{"formula": "aqueous reaction H3PO4 + Si(OH)3(OSiF(OH)2) → SiF(OH)2(OP(O)(OH)2) + Si(OH)4", "case": "undissociated molecules at 1 mol/L in pure water, no explicit solvent", "xc": "ωB97M-V/SMD//B3LYP-D4", "remark": "checked against only a few measurements", "Gibbs energy of reaction at 25 °C [kJ/mol]": 15.3, "electronic energy of reaction [kJ/mol]": 14.6}